Crystal	Symmetry	System	Theory	Remark	Result
Se6 Ti1 W2	P-6m2	constrained to the W2TiS6 lattice	rVV10	-	density of states within about 0.2 eV of the Fermi level 0.198 states/eV per atom
Ru3Cu7	Cm	-	SevenNet-l3i5 (machine-learned potential)	-	formation energy 0.21 eV/atom
O4 S1 Zn2	P2/c	-	r²SCAN	doubtful	mean electron effective mass 0.40 m_e
Pt5 W1	P4/mmm	-	r²SCAN	-	bulk modulus 276 GPa
BaPtIrGe2	I-4m2	-	optB88-vdW	-	formation energy -0.67 eV/atom
AgCuBi2O2Se2	P-4m2	-	AM05	doubtful: it includes the strain energy of another functional's geometry	formation energy -0.61 eV/atom
Bi1 In2 Pd4 Sb1 Zr4	I-4	+1% biaxial strain parallel to (001)	GGA-PBEsol	-	volume 21.5 Å³/atom
Co4 Nb1 Ti5	P4/mmm	external pressure of 9 GPa	PBEsol+SOC	-	density of states within about 0.2 eV of the Fermi level 1.200 states/eV per atom; largest spin moment on one atom 0.010 μB
Ni1 Si7 Ta1 W3	Pmm2	-	PBEsol+DMFT	-	largest lasting moment of a d shell in the paramagnet 0.019 μB; largest instantaneous moment of a d shell 0.999 μB; mass enhancement of the quasiparticles 1.009
As1 Bi1 Tl2	I-42d	+2.4% biaxial strain in (110), no Poisson relaxation	r²SCAN	-	density of states within about 0.2 eV of the Fermi level 0.156 states/eV per atom; mean in-plane stress, positive in tension 1.808 GPa
C6 Ge5 Si3	Cm	-1% biaxial strain parallel to (001)	r²SCAN	-	longest distance from Ge to its first shell of neighbours 2.056 Å; strain normal to the (001) plane 0.754 %
Cl5 Hg2 K1	Immm	-	r²SCAN	doubtful	mean distance to the nearest neighbour 2.721 Å; lattice constant a 4.387 Å; lattice constant c 13.29 Å